Simulation summary

BeZnGe2P2As2 (P1) was studied in TPSS (remark: doubtful), where its electron effective mass equals 0.40 electron masses.
Within LDA, MgZn3CdTe5 (magnesium zinc cadmium telluride) (P1) is found to have an electron effective mass of 0.09 electron masses.
Within PBEsol, InSc3O6 (indium scandium oxide) (R-3) (remark: doubtful) is found to have an electron effective mass of 0.60 electron masses.
Pt2Si2SO5 (Cm) was studied in PBEsol, where its electron effective mass equals 1.05 electron masses.
NaInI4 (sodium indium iodide) (I-4) was studied in PBEsol, where its electron effective mass equals 0.65 electron masses.
Cd3Hg2Se3Te2 (Cm) was studied in HISS, where its electron effective mass equals 0.08 electron masses.
Within LDA, LiAgS (lithium silver sulfide) (F-43m) (remark: doubtful: the gap is so narrow that the bands may be inverted) is found to have an electron effective mass of 0.05 electron masses.
Within optB88-vdW, NbOFBr2 (C2) (remark: doubtful) is found to have an electron effective mass of 4.18 electron masses.
BaTaNbO6 (barium tantalum niobium oxide) (Cm) was studied in r2SCAN, where its electron effective mass equals 1.32 electron masses.
La7YSe12 (lanthanum yttrium selenide) (C2) was studied in r2SCAN, where its electron effective mass equals 0.63 electron masses.
Within LDA, Ag2ZnSiSe2S2 (Pc) is found to have an electron effective mass of 0.13 electron masses.
Within PBEsol, MgCdGe2As4 (I-4) (remark: doubtful: the gap is so narrow that the bands may be inverted) is found to have an electron effective mass of 0.03 electron masses.
AgCuAl2Se4 (silver copper aluminum selenide) (I-42m) was studied in PBEsol, where its electron effective mass equals 0.10 electron masses.
Cu2Ga2SeS3 (C2) was studied in PBEsol, where its electron effective mass equals 0.10 electron masses.
Within r2SCAN, Sr2SnSe3 (strontium tin selenide) (P-3m1) is found to have an electron effective mass of 0.27 electron masses.
Li2ZrGeN2O2 (Pmm2) was studied in r2SCAN+D3(BJ), where its electron effective mass equals 0.34 electron masses.
Within r2SCAN+rVV10, Cu2CdSiS4 (Pc) is found to have an electron effective mass of 0.21 electron masses.
RaSnF6 (radium tin fluoride) (R-3) was studied in vdW-DF-cx, where its electron effective mass equals 0.59 electron masses.
RbBaSrO6Br (R3m) was studied in r2SCAN+D3(BJ), where its electron effective mass equals 0.72 electron masses.
Within PBEsol, Mg2GaAsN4 (Pmn21) is found to have an electron effective mass of 0.22 electron masses.
MgZnHg2SeTe3 (Pmm2) was studied in r2SCAN-L, where its electron effective mass equals 0.06 electron masses.
Within PBEsol, LaSc3O6 (lanthanum scandium oxide) (R-3) is found to have an electron effective mass of 1.56 electron masses.
LiYS2 (lithium yttrium sulfide) (P-3m1) was studied in r2SCAN, where its electron effective mass equals 0.61 electron masses.
Within TM, LiGaS2 (P-4m2) is found to have an electron effective mass of 0.25 electron masses.